Task: estimate the HSE result for a (110) slab of Ca3Pd2Au (about 7 Å thick, with mercury in place of the outermost gold).
Answer: workfunction 3.05 eV

Task: estimate the GGA-PBEsol result for a (0001) slab of RhPd2In6 [P-3m1, #164] (thickness t = 10.8 Å).
Answer: workfunction 3.96 eV

Task: estimate the HSE result for a (10-10) slab of ZrNiGa [P-62m, #189] (thickness t = 17.7 Å).
Answer: workfunction 3.83 eV

Q: What does r²SCAN give for a (11-20) slab of YHfN2 [R-3m, #166] (thickness t = 4.9 Å)?
A: The workfunction is 2.84 eV.

Task: estimate the rev-vdW-DF2 result for a (0001) slab of In2Au2Sn [P-3m1, #164] (thickness t = 12.8 Å) (remark: doubtful).
Answer: workfunction 4.18 eV

Q: What does LDA give for a (1 1 0) slab of Ti4NO [I41md, #109] (thickness t = 12.3 Å) (remark: doubtful: the cells may differ in a second way, such as a distortion that only some of them made, so their differences needn't come from the stated change)?
A: The workfunction is 2.87 eV.

Task: estimate the rev-vdW-DF2 result for a (1 1 0) slab of MgScZr2 [P4mm, #99] (thickness t = 8.9 Å).
Answer: workfunction 3.73 eV

Task: estimate the HSE03 result for a (11-20) slab of Au2InSn (~8 Å thick, indexed on the ordered crystal's axes, outermost In replaced by Al).
Answer: workfunction 4.61 eV

Task: estimate the HISS+SOC result for a (1 0 0) slab of TaW3 [Immm, #71] (thickness t = 9.5 Å).
Answer: workfunction 4.09 eV

Task: estimate the GGA-PBEsol result for a (100) slab of ZrTiAs (~8 Å thick).
Answer: workfunction 3.77 eV

Task: estimate the HSE result for a (1 1 0) slab of Hf3Zr2CN4 [I4/mmm, #139] (thickness t = 9.1 Å).
Answer: workfunction 2.02 eV

Task: estimate the HSE result for a Mn-for-Re substitution in a sheet of ReOF2 (substituted fraction x = 1/8) (remark: doubtful).
Answer: workfunction 7.58 eV

Q: What does optB88-vdW give for a (001) slab of BaIr4In6 (~10 Å thick, indexed on the ordered crystal's axes, outermost In replaced by Al)?
A: The workfunction is 4.06 eV.

Q: What does r²SCAN+SOC give for a (1 0 0) slab of Cu5Ge [C2/m, #12] (thickness t = 7.6 Å)?
A: The workfunction is 4.17 eV.

Q: What does r²SCAN give for a (11-20) slab of RuIrPd [P3m1, #156] (thickness t = 4.1 Å)?
A: The workfunction is 4.61 eV.

Q: What does SG4 give for the (100) surface of BaMgCu [P4/nmm] (10.8 Å film)?
A: The workfunction is 2.80 eV.

Q: What does r²SCAN give for a (1 1 0) slab of Mg3HfAu4 [P4/mmm, #123] (thickness t = 4.6 Å)?
A: The workfunction is 3.93 eV.

Q: What does GGA-PBEsol give for a (001) slab of La2Ni3Si2 (~12 Å thick, indexed on the ordered crystal's axes, outermost Ni replaced by Cu)?
A: The workfunction is 3.76 eV.

Task: estimate the rev-vdW-DF2 result for a (1 1 0) slab of Hf3Ru2Pd [P4/mmm, #123] (thickness t = 9.0 Å).
Answer: workfunction 4.47 eV

Q: What does GGA-PBEsol give for a (0 1 0) slab of FePd2Ni6 [C2/m, #12] (thickness t = 3.6 Å)?
A: The workfunction is 5.02 eV.

Task: estimate the GGA-PBEsol result for a (10-10) slab of Y3Bi2S [P-3m1, #164] (thickness t = 14.6 Å).
Answer: workfunction 3.45 eV

Task: estimate the vdW-DF2 result for the (100) surface of NdRu2Ge2 [I4/mmm] (6.3 Å film).
Answer: workfunction 4.01 eV

Q: What does r²SCAN give for a (11-20) slab of SrCuGe [P-6m2, #187] (thickness t = 10.4 Å)?
A: The workfunction is 3.37 eV.

Task: estimate the LDA result for a (1 1 1) slab of USn3 [Pm-3m, #221] (thickness t = 10.5 Å) (remark: not the ground state; doubtful).
Answer: workfunction 4.22 eV

Q: What does r²SCAN+rVV10 give for a (0 1 0) slab of FeN2 [Pnnm, #58] (thickness t = 4.6 Å)?
A: The workfunction is 4.54 eV.

Task: estimate the HSE result for a (10-10) slab of Hf2As [P-62m, #189] (thickness t = 18.7 Å).
Answer: workfunction 3.96 eV

Task: estimate the HSE result for a (1 1 0) slab of TaCu2Al [P4mm, #99] (thickness t = 9.9 Å).
Answer: workfunction 4.31 eV

Q: What does GGA-PBEsol give for a (1 0 1) slab of DyAgSb2 [P4/nmm, #129] (thickness t = 7.9 Å)?
A: The workfunction is 4.66 eV.

Q: What does r²SCAN give for a (1 0 0) slab of ScHfIr2 [I4/mmm, #139] (thickness t = 8.8 Å)?
A: The workfunction is 4.25 eV.

Task: estimate the PBEsol+D3 result for a (0 1 0) slab of Cd5ZnO6 [C2/m, #12] (thickness t = 9.8 Å).
Answer: workfunction 4.62 eV

Task: estimate the r²SCAN result for a (010) film of La5FeAg2 (about 12 Å thick (on the ordered crystal's own axes), with Y for the outermost La).
Answer: workfunction 3.02 eV

Q: What does GGA-PBEsol give for a (110) film of HfZr2Ag (about 9 Å thick, with Nb for the outermost Zr)?
A: The workfunction is 3.99 eV.